First-principles data

Compound, Symmetry, Method, Elastic stiffness coefficient c44 [GPa], νH, Polycrystalline longitudinal elastic wave velocity vl [km/s], Polycrystalline shear wave velocity [km/s], Debye temperature from elastic constants [K]
Mg3Ir2PdIn3, "P-62m, hexagonal", SevenNet-l3i5 (machine-learned potential), 28.22, 0.371, 3.974, 1.800, 230.8
Pd9InSb2, P-3m1, MACE-MPA-0 (machine-learned potential), 38.63, 0.356, 4.276, 2.020, 264.7
NbIrPb, "F-43m, cubic", optB88-vdW, 49.25, 0.346, 4.211, 2.043, 245.7
ScInAl2N4, "I-4, tetragonal", PET-OMAD-S (machine-learned potential), 95.48, 0.325, 7.479, 3.807, 547.8